Simulation summary

According to PET-OMat-S (machine-learned potential), Ru3Co2Al5 [P2/m] has an E_f of -0.62 eV/atom.
At the PBEsol+U level, Cr at the Mn position (Cr_{Mn}) in LiMnO4 [Cmcm] (25% Cr-doped) (remark: doubtful) shows a total magnetic moment per cell of 0.001 Bohr magnetons and a largest local magnetic moment (spin contribution) of 0.001 Bohr magnetons.
According to HISS, an ultrathin sheet of Br3NaSn [Cmc21] (1L) has a calculated bandgap energy of 3.31 eV.
According to AM05, CoGeTe [Pbca] has a calculated gap between the highest occupied and lowest unoccupied levels of 0.035 eV.
At the r2SCAN meta-GGA level, the (110) surface of Y3ScIn4 [P4/mmm] (7.7 Å film) shows a nearest-neighbor distance averaged over all atoms of 3.175 angstrom, a geometric slab thickness excluding atomic radii of 5.551 angstrom and a minimum interatomic distance of 3.018 angstrom.
At the vdW-DF level, the (10-10) surface of La2Ir [P-3m1] (3.6 Å film) shows an E_surf of 1.16 J m-2.
At the PBEsol+SOC level, the (0 1 0) surface of fergusonite CeNbO4 (film thickness 5.6 Å) shows a net magnetization of 0.16 μB per atom.
According to DFT (PBEsol), Ca3CoIn3Sn2 [P-62m] has a density of states within about 0.4 eV of the Fermi energy of 0.460 states/eV per atom.
At the WC level, a neutral Ca antisite on the Au site (Ca_{Au}) in AuCaGeZn2 [I4mm] (supercell size: 25 atoms, reference: pure elements) (remark: doubtful: it includes the strain energy of another functional's geometry) shows a formation energy E_f of 1.89 eV.
At the r2SCAN meta-GGA level, the (0 1 0) surface of Fe11Si [Cmmm] (film thickness 5.9 Å) shows a net magnetization of 2.49 μB per atom.
At the vdW-DF-cx level, InOSr3 [Pm-3m] shows a density of states within about 0.4 eV of the Fermi energy of 0.671 states/eV per atom, a Voigt–Reuss–Hill shear modulus of 24.98 GPa, a Young's modulus E in the Hill approximation of 62.69 GPa, a c11 of 62.69 GPa, a c12 of 32.55 GPa and a c44 of 35.06 GPa.
At the HSE06 hybrid DFT level, Mg2TiZr [P4mm] shows a density of states within about 0.2 eV of the Fermi energy of 0.422 states/eV per atom and a mean carrier speed at the Fermi energy of 4.527 10⁵ m/s.
At the PET-OMat-S (machine-learned potential) level, Hf2Zr2Ta3NbSn4 [C2] shows an elastic Debye temperature θ_D of 234.3 K.
At the DFT (PBEsol) level, a neutral Ag antisite on the In site (Ag_{In}) (site 3 of 5) in Ag3In5Sn [Cm] (27-atom supercell) shows a density of states within about 0.4 eV of the Fermi energy of 0.391 states/eV per atom.
At the DFT (PBEsol) level, B at the Ge position (B_{Ge}) (site 2 of 2) in C3Ge2Si3 [Pm] (substitution level 1/8) (remark: doubtful) shows a substitutional energy of -0.20 eV.
At the PET-OMat-S (machine-learned potential) level, the (1 1 0) surface of FeIrRuSi [F-43m] (film thickness 6.2 Å) shows an E_surf of 1.74 J m-2.
According to PBEsol+DMFT, the (001) surface of NaMnSi2O6 [C2/c] (10.4 Å film) has a calculated bandgap energy of 1.76 eV.
According to HSE06 hybrid DFT, cubic O2Zn has a volume of 9.8 Å³ per atom.
At the r2SCAN+SOC level, the (10-10) surface of Sc3Ru2IrAl3 [P-62m] (5.9 Å film) shows a density of states within about 0.2 eV of the Fermi energy of 0.553 states/eV per atom.
According to DFT (PBEsol), the (1 0 0) surface of IrV8 [I4/mmm] (film thickness 8.9 Å) has a calculated bandgap energy of 0.00 eV.
At the r2SCAN meta-GGA level, AgCu3In3Sn [Pmm2] shows a cell parameter a of 3.502 angstrom, a b-axis lattice constant of 4.211 angstrom, a c-axis length of 10.08 angstrom, a mass per unit volume of 8.511 g/cc, a nearest-neighbor distance averaged over all atoms of 2.663 angstrom and a mean separation ⟨d⟩ between copper and its 9 closest neighbors of 2.770 angstrom.
According to DFT (PBEsol), N at the O position (N_{O}) (3-fold site) in O6ScSr2Zr [C2/m] (substitution level 1/18) has a substitutional energy of 4.93 eV.
According to HSE06 hybrid DFT, the (1 0 0) surface of CsHO [Pnma] (film thickness 8.8 Å) has a calculated bandgap energy of 3.95 eV.
According to PBEsol+DMFT, Cr at the W position (Cr_{W}) in 2H-Se2W (substitution level 1/8) has a largest screened d-shell local moment in the paramagnetic phase of 0.091 Bohr magnetons and a largest instantaneous d-shell magnetic moment of 1.966 Bohr magnetons.